the reaction CH3C* → CH2C* + H* on Rh(211) was studied in harmonic transition-state theory on r²SCAN+rVV10//rev-vdW-DF2 (remark: the same calculation in rev-vdW-DF2 missed its lab check on barriers; the slab's lower magnetic state isn't used), where its base-10 logarithm of the forward reaction rate constant in s⁻¹ at 200 °C equals 6.9, its base-10 logarithm of the forward reaction rate constant in s⁻¹ at 300 °C equals 7.9, its base-10 logarithm of the forward reaction rate constant in s⁻¹ at 400 °C equals 8.6 and its log10(k_rev/s⁻¹) at 300 °C, per site at unit coverages equals 5.1.
CH2CH* + O* -> C2H2* + OH* on Ru (10-15) was studied in harmonic transition-state theory on r²SCAN+rVV10//rev-vdW-DF2 (remark: the same calculation in rev-vdW-DF2 missed its lab check on barriers), where its log10 of the forward rate constant in site⁻¹ s⁻¹ at 200 °C and unit coverages equals -1.3, its log10 of the forward rate constant in site⁻¹ s⁻¹ at 300 °C and unit coverages equals 1.2, its log10 of the forward rate constant in site⁻¹ s⁻¹ at 400 °C and unit coverages equals 3.1 and its log10(k_rev/s⁻¹) at 300 °C, per site at unit coverages equals -1.1.